DFT results

Calculations on Co at the Σ19 (331)[1-10] symmetric tilt grain boundary in fcc Cu (solute concentration per unit boundary area: 0.9 nm⁻²) with RPBE (remark: the same calculation in r2SCAN missed its lab check; the solute's site lies off the boundary plane) yield a segregation energy from its most stable site in bulk Cu (negative if bound) (most stable site) of 0.02 eV.